DFT results

We ran harmonic transition-state theory on r²SCAN+rVV10//rev-vdW-DF2 on the reaction PH2* → PH* + H* on Si-terminated hexagonal MoSi2(10-11) (remark: the same calculation in rev-vdW-DF2 missed its lab check on barriers; the saddle is mainly another motion than the bond's breaking) and found that its log10 of the backward rate constant in s⁻¹ (300 °C, per site at unit coverages) is 6.2.
When the reaction HfI4 → HfI3* + I* at a full inhibitor layer of butanethiol (bound by BuSH → C4H9* + S* + ½ H2; 2.7 per nm²), less one molecule per cell, on bare W(110) (1.48 nm² cell, gas at 10 Pa) is calculated with transition-state theory on rev-vdW-DF2//r²SCAN+rVV10 (remark: not checked against measurements; from a constrained structure, not a true saddle; the inhibitors move aside, over an unknown barrier; the product can fall back, so it assumes a further step that takes 1 s; with estimated vibrations), the log10 of the net rate per site in s⁻¹, ignoring competing reactions (150 °C) is 0.4, the log10 of the net rate per site in s⁻¹, ignoring competing reactions (250 °C) is 0.5 and the log10 of the net rate per site in s⁻¹, ignoring competing reactions (350 °C) is 0.6.
When the etch step (*O)Si(OH)3 + H3PO4(g) → *OH + Si(OH)3(OPO(OH)2)(g) (H3PO4 breaking the last Si-O back bond; once the site has reacted with 2 H2O) on amorphous SiO2 slab terminated with OH at an areal density of 4.1 nm⁻² (at the Si that starts bonded to O at 1.61, O at 1.61, O at 1.63 and O at 1.65 Å, whose 1.63 Å bond breaks, 1.45 nm² cell) is calculated with transition-state theory on RPBE//r²SCAN+rVV10 (remark: r2SCAN+rVV10 missed its lab check on barriers; a higher saddle may lie on the way; one patch of a glass that a learned potential made; one site of one small amorphous model; the products lie above the transition state; the surface is metastable, as it has a lower form), the log10 of the rate of crossing the barrier in s⁻¹ (from the gas at 1 Torr, per free site, 600 °C) is -15.2, the log10 of the rate constant of crossing the barrier in s⁻¹ (from the adsorbed state, 25 °C) is -30.8, the log10 of the rate constant of crossing the barrier in s⁻¹ (from the adsorbed state, 250 °C) is -12.9 and the log10 of the rate constant of crossing the barrier in s⁻¹ (from the adsorbed state, 600 °C) is -3.5.
We ran ωB97M-V/SMD//B3LYP-D4 on the third intermediate in the aqueous cleavage of the Si-N bond of Si(NH2)2(OH)-NHSiH3 (a cluster model of silicon nitride) by H3PO4 with H3O⁺ (3 further explicit waters, etchant at 1 mol/L, its parts already together, associative path; at this point: adduct) and found that its Si-N Wiberg bond order (bond to the leaving group) is 0.46, its intrinsic atomic orbital charge on the central Si is 1.78 e and its intrinsic atomic orbital charge on the leaving N is -0.93 e.
We ran r²SCAN on rescaled PBEsol geometries on a free-standing 1.76 nm thick (100) film of Pt (Fm-3m) (9 atomic layers, 300 K, current along [001]) (remark: not checked against measurements) and found that its ballistic conductance per width (Fermi level shifted by -0.2 eV) is 39.7 G₀/nm, its ballistic conductance per width (Fermi level shifted by -0.1 eV) is 38.4 G₀/nm, its ballistic conductance per width (Fermi level shifted by +0.1 eV) is 31.1 G₀/nm and its ballistic conductance per width (Fermi level shifted by +0.2 eV) is 28.8 G₀/nm.
We ran r²SCAN-D4//ωB97X-D3(BJ) on the gas-phase reaction e + TaCl(OH) → Ta(OH) + Cl⁺ + 2e (remark: not checked against measurements; a ground state's spin is unsure) and found that its thermochemical threshold energy at 0 K is 18.58 eV.
We ran r²SCAN + a Boltzmann size-effect model on Pd5AgP (P4/mmm) ((100) top surface, current in that plane and perpendicular to [010], single crystal with fully diffuse surfaces) (remark: not checked against measurements; its bulk resistivity comes from a calculation that missed its lab check) and found that its square-wire resistivity at 295 K (5 nm wide) is 37.3 μΩ cm, its square-wire resistivity at 295 K (10 nm wide) is 24.2 μΩ cm and its square-wire resistivity at 295 K (20 nm wide) is 17.3 μΩ cm.
We ran RPBE//rev-vdW-DF2 on CHCHC on Ru(10-15) (remark: the same calculation in rev-vdW-DF2 missed its lab check) and found that its formation energy (against CH4(g) and H2(g)) is 3.20 eV.
We ran LAK on r²SCAN geometries on an O atom (bonded to 2 Ga and 1 Zn at 1.84 to 2.02 Å) in amorphous In-Ga-Zn oxide (In:Ga:Zn = 1:1:4) (defect-free, quenched sample 4) (remark: such values missed their lab check; a learned potential made the glass) and found that its quadrupole coupling C_Q of ¹⁷O is 3.45 MHz.
When SnO2 (P42/mnm) with Sb on 4.17% of the Sn sites (1.1×10²¹ cm⁻³) (periodic array of neutral dopants, at the undoped r2SCAN lattice, no spin-orbit coupling) is calculated with LAK on r²SCAN geometries (remark: the same calculation in HSE06 missed its lab check), the optical effective mass along c (undoped host with as many electrons in rigid bands) is 0.358 m_e and the optical effective mass perpendicular to c (undoped host with as many electrons in rigid bands) is 0.439 m_e.
We ran HSE06 on V2GaC MAX phase (remark: not checked against measurements; this method has a lower state, which isn't used) and found that its Fermi surface area summed over both spins is 25.3 Å⁻², its mean Fermi velocity is 4.77 ×10⁵ m/s and its density of states at the Fermi level is 0.455 states/(eV atom).
When the etch step HF(g) → F (on 1 Ru) + H (on 1 O) (HF splitting its H-F bond, starting over Ru and O) on RuO2 (110) surface, no adsorbates (1.18 nm² cell) is calculated with rev-vdW-DF2//r²SCAN+rVV10 (remark: not checked against measurements; its electronic state is in doubt; r2SCAN+rVV10's magnetism here may be an artefact), the reaction energy (from the separated reactants to the product) is -1.57 eV.
We ran r²SCAN with semicore states on an O atom (bonded to 3 Ga at 1.84 to 1.98 Å) in amorphous Ga2O3 (defect-free, quenched sample 2) (remark: such values missed their lab check; a learned potential made the glass) and found that its quadrupole coupling C_Q of ¹⁷O is 5.12 MHz.
We ran B2GP-PLYP-D3(BJ)//ωB97X-D3(BJ) on the gas-phase dissociation Ge(CH2Ph)Cl3 → Ge(CH2Ph)Cl2 + Cl (remark: not checked against measurements) and found that its bond dissociation energy at 0 K is 3.96 eV.
We ran PBE0-D3(BJ) on the gas-phase reaction Si(NMe2)3(NEt2) → SiH(NMe2)3 + EtN=CHMe (remark: not checked against measurements) and found that its reaction enthalpy at 298 K is 148.0 kJ/mol and its reaction entropy at 298 K and 1 bar is 204 J/(mol K).
We ran PBE0-D3(BJ)//ωB97X-D3(BJ) on the gas-phase dissociation ZnCl(OiPr) → Zn(OiPr) + Cl (remark: not checked against measurements) and found that its bond dissociation energy at 0 K is 4.42 eV.
We ran scalar-relativistic r²SCAN on an isolated pair of neutral Ne and As atoms (lowest electronic state found, head-on collision, by centre-of-mass energy) (remark: not checked against measurements) and found that its distance of closest approach (at 1000 eV) is 0.435 Å and its distance of closest approach (at 3000 eV) is 0.2854 Å.
When the gas-phase dissociative electron attachment e⁻ + MoCp(NH2) → Mo(NH2)⁻ + Cp is calculated with B2GP-PLYP-D3(BJ)//ωB97X-D3(BJ) (remark: not checked against measurements), the thermochemical threshold energy at 0 K is 3.62 eV.
We ran r2SCAN on Mn on Cd's site at the I2 stacking fault on (0001) in CdSe (P63mc, no. 186) (charge 0) and found that its Bader charge of Mn (on the site nearest the fault plane) is 1.14 e, its distance from Mn to its nearest atom (on the site nearest the fault plane) is 2.554 Å, its Bader charge of Mn (far from the fault) is 1.15 e, its distance from Mn to its nearest atom (far from the fault) is 2.555 Å and its relaxation volume (far from the fault) is -7.6 Å³.
When a palladium interstitial defect (Pd_i) in NiSi (Pnma, no. 62) is calculated with r2SCAN (remark: not checked against measurements; it pushes an atom of Ni off its site), the solution energy (against bulk Pd) is 0.79 eV.
When the third intermediate in the aqueous cleavage of the Si-N bond of Si(NH2)2F-NH2 (a cluster model of silicon nitride) by HF with H3O⁺ (3 further explicit waters, etchant at 1 mol/L, its parts already together, associative path; at this point: adduct) is calculated with ωB97M-V/SMD//B3LYP-D4, the Si-N Wiberg bond order (bond to the leaving group) is 0.46, the intrinsic atomic orbital charge on the central Si is 1.86 e, the intrinsic atomic orbital charge on the leaving N is -0.75 e and the Si-O Wiberg bond order (new bond) is 0.44.
When an O atom (neighbours Ga at 1.94 Å (which has 5 O), Zn at 1.97 Å (4 O), Zn at 2.09 Å (4 O), In at 2.16 Å (5 O)) in a-InGaZnO4 (low density, 5.24 g/cc) (defect-free, quenched sample 1) is calculated with r2SCAN (remark: not checked against measurements; a learned potential made the glass), the initial-state O 1s binding-energy shift (relative to its element's mean in the defect-free film) is 0.39 eV.
We ran r²SCAN+rVV10 on a surface Hf atom (bonded to 6 O, and to Ru of the adsorbate; 1.9 Å below the adsorbate-free surface's top heavy atom) beside the adsorbed product of the step O-H* + RuCp2 → O-Ru(C5H5)* + CpH on hydroxylated monoclinic HfO2(-111), with 2.3 terminal OH and 2.3 bridging OH per nm² (coverage 0.76 per nm²) (remark: the product may have lower forms) and found that its shortest bond length Hf-O is 2.00 Å, its longest bond length Hf-O is 2.21 Å and its bond length Hf-Ru (to the adsorbate) is 2.83 Å.
We ran scalar-relativistic r²SCAN on a pair of neutral Nb atoms in vacuum (lowest electronic state found) and found that its highest occupied orbital energy (1.3 Å apart) is -3.80 eV, its highest occupied orbital energy (1.4 Å apart) is -3.21 eV, its highest occupied orbital energy (1.5 Å apart) is -2.84 eV, its highest occupied orbital energy (1.6 Å apart) is -2.61 eV, its highest occupied orbital energy (1.8 Å apart) is -3.57 eV and its highest occupied orbital energy (2 Å apart) is -4.07 eV.
When the reaction Y-O + H2O → Y-OH + H-O of one molecule with one Y-O bond in amorphous Y2Si2O7 network (at one 2.37 Å bond picked as typical, with the attacked Y bonded to 7 O, and the leaving O to 1 Si and 2 Y at angles of 87° and 129° to the bond) is calculated with r²SCAN+rVV10 (remark: barely checked against measurements; a learned potential made the glass; other bonds change too; probably about 0.2 eV too low, to judge by coupled cluster on molecules; the search is unsure in glasses with a metal; next to no barrier is left with zero-point energy; the attacked bond doesn't fully break), the activation barrier (from the molecule's lowest state beside the bond) is 0.06 eV.
When the gas-phase reaction BH2Br → BH2 + Br is calculated with ωB97M(2)//PBE0-D3(BJ) (remark: not checked against measurements), the bond dissociation enthalpy at 298 K is 446.6 kJ/mol.
We ran LAK with a full core hole on r²SCAN geometries on an O atom (neighbours Zn at 1.89 Å (which has 4 O), Zn at 1.90 Å (4 O), Zn at 1.93 Å (4 O)) in amorphous oxide of In and Zn in the atomic ratio 1:3 (defect-free, quenched sample 3, 1 eV broadening, energy scale calibrated to ZnO's measured peak) (remark: not checked against measurements; a learned potential made the glass) and found that its peak cross-section of the O K-edge absorption (1st of 4 peaks) is 0.93 Mb, its peak cross-section of the O K-edge absorption (2nd of 4 peaks) is 0.92 Mb, its peak cross-section of the O K-edge absorption (3rd of 4 peaks) is 0.43 Mb and its peak cross-section of the O K-edge absorption (4th of 4 peaks) is 0.41 Mb.
When the reaction TiH(N(CH3)2)2Cl* + H* → Ti(N(CH3)2)2Cl* + H2* on Al-terminated Al3Ti(110) is calculated with rev-vdW-DF2 (remark: this method missed its lab check; the saddle is only one stage's, and another may be higher; DFT didn't follow the whole path), the activation barrier from the separately adsorbed reactants is 0.80 eV.
When ScAg4 (I4/m, no. 87) is calculated with r²SCAN + Boltzmann transport with electron-phonon scattering (remark: this method missed its lab check), the phonon-limited resistivity at 295 K (along a) is 9.86 μΩ cm, the phonon-limited resistivity at 295 K (along c) is 9.46 μΩ cm, the phonon-limited resistivity at 295 K (from the conductivity's mean over directions) is 9.72 μΩ cm and the electron mean free path at 295 K, as ρλ over the phonon-limited resistivity is 16.6 nm.
When gaseous GaCl(AsH3) (name: (arsine)chlorogallium) is calculated with ωB97X-D3(BJ), the Hirshfeld charge on the Ga atom is 0.23 e, the Hirshfeld charge on the Cl atom is -0.31 e and the Hirshfeld charge on the arsine ligand is 0.08 e.
When a Ga atom (bonded to 4 O; 2.26 Å from the defect) at an O vacancy (charge 0; the missing O was bonded to 3 Ga; nearest metals Ga at 1.4 Å, Ga at 1.6 Å, Ga at 2.3 Å, Ga at 3.4 Å and Zn at 3.4 Å) in amorphous Ga-Zn oxide (Ga:Zn = 2:1) is calculated with LAK on r²SCAN geometries (remark: such values missed their lab check; a learned potential made the glass), the quadrupole coupling C_Q of ⁷¹Ga is 30.4 MHz.
We ran LAK on r²SCAN geometries on an O atom (bonded to 2 In and 2 Zn; 2.50 Å from the defect) at an O vacancy holding one H (charge +1; as H on metal; the missing O was bonded to 1 In, 1 Ga and 2 Zn; nearest metals In at 1.9 Å, Zn at 2.0 Å, Zn at 2.1 Å, Ga at 2.2 Å and Ga at 3.6 Å) in non-crystalline In–Ga–Zn oxide with [In]:[Ga]:[Zn] = 2:1:1 (remark: such values missed their lab check; a learned potential made the glass) and found that its quadrupole coupling C_Q of ¹⁷O is 3.56 MHz.